Simulation summary

When a Cl atom (in CH2AlCl; bonded to Al) of reacted AlMe2Cl (split into CH2AlCl (on C), CH3 (on C) and H (on C)) on hydrogen-free diamond(100) (2×1) symmetric-dimer surface (at a coverage of 0.99/nm²) is calculated with PBEsol ΔSCF on r²SCAN+rVV10 geometries (remark: its lab check passed, but had no case like this; other products may be lower), the BE(Cl 2p3/2) relative to E_vac of the surface prior to adsorption (single-line experimental calibration) is 205.20 eV.
We ran PBEsol on r²SCAN geometries on Mo on Pd's site in Pd2Si (P-62m) (the lowest of the inequivalent sites) (remark: not checked against measurements) and found that its Mo impurity formation energy, referenced to bulk Mo and bulk Pd is 1.83 eV.
When a H–Hf defect pair (H_{i}–Hf_{La}) in hexagonal La2O3 (charge -1, spin 1/2, about Cs symmetry, nucleus: La with 7 O at 2.39 to 2.93 Å, with the most spin, mean of 2 alike) is calculated with HSE06 hybrid DFT (remark: a lower, rearranged state exists; the cell is far too small for this state), the ∫(ρ↑ − ρ↓) dV over the atom's Voronoi cell is 0.117 electrons, the s-orbital spin population in the atom's PAW sphere is 0.001 electrons, the spin-up minus spin-down p occupation in the atom's PAW sphere is 0.005 electrons, the integrated d spin density inside the atomic PAW sphere is 0.045 electrons and the Nf↑ − Nf↓ in the atom's PAW sphere is 0.010 electrons.
When a H–W defect pair (H_{i}–W_{Hf}) in monoclinic HfO2 (P21/c) (charge 0, spin 1/2, about C1 symmetry, nucleus: H with 1 W at 1.64 Å, part of the defect, 1.64 Å from the atom with the most spin) is calculated with HSE06 hybrid DFT, the ¹H Fermi contact coupling is -56.7 MHz, the ¹H anisotropic hyperfine constant b (A∥ = a + 2b) is 10.8 MHz, the ∫(ρ↑ − ρ↓) dV over the atom's Voronoi cell is -0.003 electrons, the s-orbital spin population in the atom's PAW sphere is -0.014 electrons and the spin-up minus spin-down p occupation in the atom's PAW sphere is 0.001 electrons.